Simulation summary

c-In₂O₃, Ir at the In position, charge +3, spin 3/2, on the In site with 6 O at a mean 2.18 Å, about S6 symmetry, nucleus: In with 6 O at 2.12 to 2.26 Å, 6.12 Å from the atom with the most spin, mean of 6 alike by HSE (remark: the isotropic part lacks core polarization) -> isotropic ¹¹⁵In hyperfine coupling a -2.08 MHz, axial ¹¹⁵In hyperfine coupling b (A∥ = a + 2b) 0.11 MHz